Computed values

Compound; Space group; System; Theory; Remark; Rh 3d XPS chemical shift vs. Rh on the C site (q = +1) [eV]
C; Fd-3m; Rh_C center, charge -1, atom: Rh with 10 C at 1.82 to 2.56 Å, part of the defect; PBEsol ΔSCF on r2SCAN geometries; "such values missed their lab check, which had only other elements; the ground state's spin is unsure; one k-point can split like atoms by about 0.3 eV"; -3.64